Computed values

crystal	space group	case	functional	result
ordered Mg2Sn0.5Si0.5O4	No. 216	-	SevenNet-0 (machine-learned potential)	longitudinal speed of sound in a polycrystal 7.615 km/s; transverse speed of sound in a polycrystal 4.163 km/s; elastic Debye temperature 626.9 K
ordered SnZrS0.5Se3.5	No. 156	at the lattice parameters of Sn2Pt2SSe7	LDA	calculated band gap 0.0 eV